Simulation summary

With HSE06 on r2SCAN geometries, we obtain for a Ga atom (neighbours O at 1.82, 1.85, 1.86 and 1.91 Å; nearest metal In at 3.04 Å; 2.4 Å from the defect) at interstitial H (charge 0; as H on metal; nearest metals Zn at 1.7 Å, Ga at 2.4 Å, Zn at 2.5 Å, Ga at 2.8 Å and In at 3.0 Å) in amorphous InGaZnO4 cooled from the melt at 270 K/ps (remark: a learned potential made the glass; the structure isn't a minimum in HSE06; this method's Ga and In couplings were 30 to 70% too small in two measured radicals; the isotropic part lacks core polarization; this form is never the stable one in HSE06) a Fermi contact term of the ⁶⁹Ga nucleus of -50.4 MHz, a ⁶⁹Ga hyperfine tensor principal component with the smallest absolute value of -48.2 MHz, a gallium-69 principal hyperfine parameter A of intermediate magnitude of -51.1 MHz and a principal ⁶⁹Ga hyperfine coupling constant of largest magnitude of -51.9 MHz. With HSE06 on r2SCAN geometries, we obtain for a Ga atom (neighbours O at 1.82, 1.85, 1.93 and 2.12 Å; nearest metal Ga at 2.78 Å; 1.74 Å from the defect) with the most spin in its sphere at an O vacancy (charge +1; the missing O was bonded to 2 Ga and 1 Zn; nearest metals Ga at 1.6 Å, Ga at 1.7 Å, Zn at 2.2 Å, Ga at 2.9 Å and Ga at 3.2 Å) in amorphous Ga-Zn oxide (Ga:Zn = 5:1) (remark: not checked against measurements; a learned potential made the glass; this method's Ga and In couplings were 30 to 70% too small in two measured radicals; the isotropic part lacks core polarization; this form is never the stable one in HSE06) a Fermi contact term of the ⁶⁹Ga nucleus of 1262 MHz, a ⁶⁹Ga hyperfine tensor principal component with the smallest absolute value of 1217 MHz, a gallium-69 principal hyperfine parameter A of intermediate magnitude of 1220 MHz and a principal ⁶⁹Ga hyperfine coupling constant of largest magnitude of 1347 MHz. With r2SCAN, we obtain for a Ga atom (neighbours O at 1.83, 1.85, 1.85 and 1.88 Å; nearest metal Ga at 2.81 Å; 2.61 Å from the defect) at interstitial H (charge 0; as H on metal; nearest metals Zn at 1.8 Å, Ga at 2.4 Å, Ga at 2.6 Å, Ga at 3.1 Å and Ga at 3.3 Å) in amorphous In-Ga-Zn-O (In:Ga:Zn = 1:3:2) (remark: a learned potential made the glass; this method's Ga and In couplings were 30 to 70% too small in two measured radicals; the isotropic part lacks core polarization; this form is never the stable one in HSE06) a Fermi contact term of the ⁶⁹Ga nucleus of -24.0 MHz, a ⁶⁹Ga hyperfine tensor principal component with the smallest absolute value of -23.1 MHz, a gallium-69 principal hyperfine parameter A of intermediate magnitude of -23.9 MHz and a principal ⁶⁹Ga hyperfine coupling constant of largest magnitude of -24.9 MHz. With LAK on r2SCAN geometries, we obtain for a Ga atom (neighbours O at 1.83, 1.85, 1.87 and 1.88 Å; nearest metal Ga at 3.03 Å; 4.53 Å from the defect) at an O vacancy (charge +1; the missing O was bonded to 2 Ga and 1 Zn; nearest metals Ga at 1.7 Å, Ga at 1.8 Å, Zn at 2.2 Å, Zn at 3.0 Å and Ga at 3.0 Å) in a-GaZnO (Ga:Zn = 2:1) (remark: not checked against measurements; a learned potential made the glass; the isotropic part lacks core polarization; this form is never the stable one in HSE06) a Fermi contact term of the ⁶⁹Ga nucleus of 54.2 MHz, a ⁶⁹Ga hyperfine tensor principal component with the smallest absolute value of 51.3 MHz, a gallium-69 principal hyperfine parameter A of intermediate magnitude of 51.6 MHz and a principal ⁶⁹Ga hyperfine coupling constant of largest magnitude of 59.6 MHz. Calculations on a Ga atom (neighbours O at 1.94, 1.96, 2.00, 2.03, 2.07 and 2.12 Å; nearest metal Zn at 2.99 Å; 3.47 Å from the defect) at interstitial H (charge 0; as H on metal; nearest metals Zn at 1.7 Å, Zn at 2.6 Å, Ga at 2.9 Å, Ga at 3.2 Å and Zn at 3.3 Å) in amorphous In-Ga-Zn-O (In:Ga:Zn = 1:2:1) with r2SCAN (remark: a learned potential made the glass; the structure isn't a minimum in HSE06; this method's Ga and In couplings were 30 to 70% too small in two measured radicals; the isotropic part lacks core polarization; this form is never the stable one in HSE06) yield a Fermi contact term of the ⁶⁹Ga nucleus of -27.0 MHz, a ⁶⁹Ga hyperfine tensor principal component with the smallest absolute value of -25.1 MHz, a gallium-69 principal hyperfine parameter A of intermediate magnitude of -27.8 MHz and a principal ⁶⁹Ga hyperfine coupling constant of largest magnitude of -28.2 MHz. With LAK on r2SCAN geometries, we obtain for a Ga atom (neighbours O at 1.91, 1.92, 1.99 and 2.16 Å; nearest metal Ga at 2.98 Å; 2.01 Å from the defect) with the most spin in its sphere at an O vacancy holding one H (charge 0; as H on metal; the missing O was bonded to 3 Ga; nearest metals Ga at 1.9 Å, Ga at 2.0 Å, Ga at 2.4 Å, Ga at 3.4 Å and Ga at 3.6 Å) in Ga2O3 (amorphous) (remark: not checked against measurements; a learned potential made the glass; it may ionize in a larger cell; the isotropic part lacks core polarization; this form is never the stable one in HSE06) a Fermi contact term of the ⁶⁹Ga nucleus of 4550 MHz, a ⁶⁹Ga hyperfine tensor principal component with the smallest absolute value of 4496 MHz, a gallium-69 principal hyperfine parameter A of intermediate magnitude of 4499 MHz and a principal ⁶⁹Ga hyperfine coupling constant of largest magnitude of 4656 MHz. Calculations on a Ga atom (neighbours O at 1.83, 1.86, 1.88 and 1.92 Å; nearest metal Ga at 2.75 Å; 1.89 Å from the defect) at an O vacancy (charge +1; the missing O was bonded to 2 Ga and 1 Zn; nearest metals Ga at 1.7 Å, Ga at 1.9 Å, Zn at 2.6 Å, Zn at 2.8 Å and Ga at 3.3 Å) in amorphous Ga-Zn oxide (Ga:Zn = 1:1) with HSE06 on r2SCAN geometries (remark: not checked against measurements; a learned potential made the glass; it may ionize in a larger cell; this method's Ga and In couplings were 30 to 70% too small in two measured radicals; the isotropic part lacks core polarization; this form is never the stable one in HSE06) yield a Fermi contact term of the ⁶⁹Ga nucleus of 211 MHz, a ⁶⁹Ga hyperfine tensor principal component with the smallest absolute value of 202 MHz, a gallium-69 principal hyperfine parameter A of intermediate magnitude of 203 MHz and a principal ⁶⁹Ga hyperfine coupling constant of largest magnitude of 229 MHz. With r2SCAN, we obtain for a Ga atom (neighbours O at 1.81, 1.83 and 1.84 Å; nearest metal In at 2.81 Å; 2.96 Å from the defect) at an O vacancy holding one H (charge 0; as H on metal; the missing O was bonded to 3 In and 1 Ga; nearest metals Ga at 1.8 Å, In at 2.2 Å, In at 2.4 Å, In at 2.8 Å and Ga at 3.0 Å) in a-InGaO (In:Ga = 1:2) (remark: not checked against measurements; a learned potential made the glass; this method's Ga and In couplings were 30 to 70% too small in two measured radicals; the isotropic part lacks core polarization; this form is never the stable one in HSE06) a Fermi contact term of the ⁶⁹Ga nucleus of 953 MHz, a ⁶⁹Ga hyperfine tensor principal component with the smallest absolute value of 894 MHz, a gallium-69 principal hyperfine parameter A of intermediate magnitude of 896 MHz and a principal ⁶⁹Ga hyperfine coupling constant of largest magnitude of 1069 MHz. Calculations on a Ga atom (neighbours O at 1.84, 1.85, 1.86 and 1.87 Å; nearest metal Ga at 3.07 Å; 4.65 Å from the defect) at an O vacancy (charge +1; the missing O was bonded to 1 In and 2 Ga; nearest metals Ga at 1.5 Å, Ga at 2.0 Å, In at 2.5 Å, Ga at 3.3 Å and Ga at 3.6 Å) in a-InGaO (In:Ga = 1:5) with r2SCAN (remark: not checked against measurements; a learned potential made the glass; this method's Ga and In couplings were 30 to 70% too small in two measured radicals; the isotropic part lacks core polarization; this form is never the stable one in HSE06) yield a Fermi contact term of the ⁶⁹Ga nucleus of 38.7 MHz, a ⁶⁹Ga hyperfine tensor principal component with the smallest absolute value of 37.3 MHz, a gallium-69 principal hyperfine parameter A of intermediate magnitude of 37.7 MHz and a principal ⁶⁹Ga hyperfine coupling constant of largest magnitude of 41.1 MHz.